Calculated properties

Au3 Rb1 Se2 (P-3m1, No. 164) / r2SCAN+rVV10 shifted to the HSE06 gap / computed offset of the absorption onset above the band gap: 0.60 eV / threshold energy for direct absorption of 10 per micrometer: 2.72 eV / direct optical absorption coefficient α at λ = 589 nm: 0.00 per μm / theoretical maximum power conversion efficiency of a 0.5 μm thick solar cell from direct absorption: 8.3 %
N6 Na3 Nb1 Pa2 (C2/m, No. 12) / r2SCAN shifted to the HSE06 gap / computed offset of the absorption onset above the band gap: 0.53 eV / threshold energy for direct absorption of 10 per micrometer: 3.09 eV / direct optical absorption coefficient α at λ = 589 nm: 0.00 per μm / theoretical maximum power conversion efficiency of a 0.5 μm thick solar cell from direct absorption: 6.0 %
Bi6 Ir1 O12 (R-3, No. 148) / r2SCAN shifted to the HSE06 gap / computed offset of the absorption onset above the band gap: 0.09 eV / threshold energy for direct absorption of 10 per micrometer: 1.60 eV / direct optical absorption coefficient α at λ = 589 nm: 13 per μm / theoretical maximum power conversion efficiency of a 0.5 μm thick solar cell from direct absorption: 28.9 %
Rb2BiInTe4 (I-42m) / r2SCAN+rVV10 shifted to the HSE06 gap / computed offset of the absorption onset above the band gap: 0.71 eV / threshold energy for direct absorption of 10 per micrometer: 1.87 eV / direct optical absorption coefficient α at λ = 589 nm: 24 per μm / theoretical maximum power conversion efficiency of a 0.5 μm thick solar cell from direct absorption: 14.1 %
Ba2 S1 Te1 (P4/mmm, No. 123) / r2SCAN+rVV10 shifted to the HSE06 gap / computed offset of the absorption onset above the band gap: 0.26 eV / threshold energy for direct absorption of 10 per micrometer: 3.00 eV / direct optical absorption coefficient α at λ = 589 nm: 0.00 per μm / theoretical maximum power conversion efficiency of a 0.5 μm thick solar cell from direct absorption: 9.3 %
Ag2 S2 Se1 Te1 (Cc, No. 9) / r2SCAN+rVV10 shifted to the HSE06 gap / computed offset of the absorption onset above the band gap: 0.16 eV / threshold energy for direct absorption of 10 per micrometer: 2.28 eV / direct optical absorption coefficient α at λ = 589 nm: 2.7 per μm / theoretical maximum power conversion efficiency of a 0.5 μm thick solar cell from direct absorption: 20.6 %
K2 S6 Ti1 U1 (Cm, No. 8) / r2SCAN shifted to the HSE06 gap / computed offset of the absorption onset above the band gap: 0.14 eV / threshold energy for direct absorption of 10 per micrometer: 1.24 eV / direct optical absorption coefficient α at λ = 589 nm: 32 per μm / theoretical maximum power conversion efficiency of a 0.5 μm thick solar cell from direct absorption: 26.3 %
Tl3AgTe2 (P21/c) / r2SCAN+rVV10 shifted to the HSE06 gap / computed offset of the absorption onset above the band gap: 0.35 eV / threshold energy for direct absorption of 10 per micrometer: 1.61 eV / direct optical absorption coefficient α at λ = 589 nm: 33 per μm / theoretical maximum power conversion efficiency of a 0.5 μm thick solar cell from direct absorption: 21.5 %
WTe2 (R3m) / r2SCAN+rVV10 shifted to the HSE06 gap / computed offset of the absorption onset above the band gap: 0.08 eV / threshold energy for direct absorption of 10 per micrometer: 1.49 eV / direct optical absorption coefficient α at λ = 589 nm: 22 per μm / theoretical maximum power conversion efficiency of a 0.5 μm thick solar cell from direct absorption: 30.2 %
Cl3 I2 Np1 (Imm2, No. 44) / r2SCAN+rVV10 shifted to the HSE06 gap / computed offset of the absorption onset above the band gap: 0.11 eV / threshold energy for direct absorption of 10 per micrometer: 0.93 eV / theoretical maximum power conversion efficiency of a 0.5 μm thick solar cell from direct absorption: 18.6 %
potassium chromium disulfide (KCrS2) (R-3m, No. 166) / r2SCAN shifted to the HSE06 gap / computed offset of the absorption onset above the band gap: 0.44 eV / threshold energy for direct absorption of 10 per micrometer: 3.06 eV / direct optical absorption coefficient α at λ = 589 nm: 0.00 per μm / theoretical maximum power conversion efficiency of a 0.5 μm thick solar cell from direct absorption: 4.7 %
Cs2 La1 Se4 Y1 (P2/m, No. 10) / r2SCAN+rVV10 shifted to the HSE06 gap / computed offset of the absorption onset above the band gap: 0.37 eV / threshold energy for direct absorption of 10 per micrometer: 3.36 eV / direct optical absorption coefficient α at λ = 589 nm: 0.00 per μm / theoretical maximum power conversion efficiency of a 0.5 μm thick solar cell from direct absorption: 3.3 %